Computed values

Task: estimate the r2SCAN+rVV10 result for a loss peak (mostly the Ge-H stretch of GeH bonded to Ge and two Si) in the infrared difference spectrum (after less before, reacting groups only, field normal to the surface, 20 cm-1 line width) of the step BH3(g) + H* → BH2* + H2(g) (at a surface Ge atom next to Ge) on H-terminated Si(001)-(2×1) (2.4 nm² cell) (remark: the product may have lower forms).
Answer: harmonic frequency ω 2077 1/cm

Q: What does transition-state theory on optB88-vdW//r2SCAN+rVV10 give for butyl(dimethylamino)dimethylsilane adsorbed on SiOCH model surface of methylated a-SiO₂ (2.8 Si-CH₃/nm², 1.4 OH/nm²) (1.45 nm² cell, gas at 10 Pa) (remark: not checked against measurements; one patch of a glass that a learned potential made; the slab may have a lower form)?
A: The log10 of the equilibrium fractional coverage by the intact molecule at 250 °C, ignoring reactions is -3.1.